## [Te(H2PO4)(OH)3(H2O)] species in an aqueous medium, square pyramidal, singlet, ligand bound by 1 phosphoryl O, protonated at phosphoryl O ×2; ligand, in any protonation state: phosphate
B3LYP-D4/C-PCM with 12 explicit outer waters results
average Te–O bond distance for coordinated phosphoryl groups: 2.250 angstrom
average Te–OH bond length: 1.990 angstrom
average tellurium–water bond length: 2.613 angstrom
number of solute–H···OH₂ hydrogen bonds to the outer waters: 5
number of hydrogen bonds donated to the solute by outer-shell water molecules: 5